We ran DFT (r2SCAN) on Hf₂Ni₃Si in #194 and found that its density ρ is 11.36 g/cc, its energy above the lowest-energy combination of other phases is 50 meV atom⁻¹, its E_coh is 5.88 eV atom⁻¹ and its electronic density of states at the Fermi level N(EF) is 0.72 per eV per atom. When hedenbergite (CaFeSi₂O₆) is calculated with r²SCAN+U, the B0 is 117 GPa. Experimentally, CaFeSi2O6 (C2/c) has a bulk modulus of 120 GPa (hedenbergite). When La2CoSi in R3m is calculated with DFT (r2SCAN), the largest atomic magnetic moment is 0.80 μB, the volume magnetization μ0M is 0.00 T, the absolute value of the spin polarization at EF is 0.00 % and the energy of the lowest non-ferromagnetic order relative to the ferromagnetic state is -6 meV per magnetic atom. When CuV₆O₁₅ in #1 is calculated with r²SCAN+U (remark: the magnetic order is undecided), the net spin moment is 0.05 μB per atom. We ran DFT (r2SCAN) on NdCu₂Al in #194 (remark: 4f moments left out; the magnetic order is undecided) and found that its largest atomic magnetic moment is 0.06 μB, its volume magnetization μ0M is 0.04 T and its absolute value of the spin polarization at EF is 26 %. When MgGeP2 in I-42d is calculated with AFQMC on cohesion (against r²SCAN+rVV10), the AFQMC correction to the cohesive energy is -0.07 eV atom⁻¹. When ScAu2 in I4/mmm is calculated with DFT (r2SCAN), the net spin moment is 0.00 μB per atom. We ran the RPA on the volume (on r²SCAN's orbitals) on Sr₂ScSbO₆ in #14 and found that its V0 (RPA) is 12.94 Å^3/atom. When MgPd₄Au₄ in #139 is calculated with DFT (r2SCAN), the density ρ is 14.15 g/cc, the energy above the lowest-energy combination of other phases is 8 meV atom⁻¹ and the electronic density of states at the Fermi level N(EF) is 0.31 per eV per atom. We ran hybrid DFT (HSE06) on Li6O(AsO4)Cl in F-43m and found that its calculated band gap Eg is 5.87 eV. When Cu3AsO4 in P-3m1 is calculated with DFT (r2SCAN), the net spin moment is 0.00 μB per atom. We ran DFT (r2SCAN) on Li7TaO6 in R3 and found that its density ρ is 4.22 g/cc, its energy above the lowest-energy combination of other phases is 35 meV atom⁻¹ and its E_coh is 4.95 eV atom⁻¹. We ran DFT (r2SCAN) on Pd₄Al₃Ge in #146 and found that its B0 is 161 GPa. When CrRh₄ in #87 is calculated with DFT (r2SCAN), the formation energy per atom is -0.09 eV atom⁻¹. We ran hybrid DFT (HSE06) on orthorhombic SiS₂ and found that its calculated band gap Eg is 3.84 eV. When La₃Mn₂S₆Br in #4 is calculated with DFT (r2SCAN), the largest atomic magnetic moment is 4.25 μB, the volume magnetization μ0M is 0.00 T and the energy of the lowest non-ferromagnetic order relative to the ferromagnetic state is -40 meV per magnetic atom.